DFT results

* Hf₃Al₂ (211) (P4₂/mnm, tetragonal): r2SCAN WF 3.96 eV
* Zn₃Al₂S₆ (R3, rhombohedral): MPB, on r2SCAN with the gap of HSE06 smallest centre-to-centre separation of a waveguide pair at λ = 1550 nm 2000 nm
* Cu6TaNbS8 (P-4m2): r2SCAN lattice thermal conductivity along the most conductive direction at 300 K (BTE, r2SCAN) 4.14 W/m·K
* ordered Mg₀.₈Zn₀.₂Se (Cmc2₁, orthorhombic): HSEsol net magnetic moment μ 0.00 μB per atom